crystal; symmetry; method; energy of formation [eV per atom]
AuSbO₂; No. 1; r²SCAN+rVV10; -1.1
Cr₂Zn; No. 67; r2SCAN; 0.0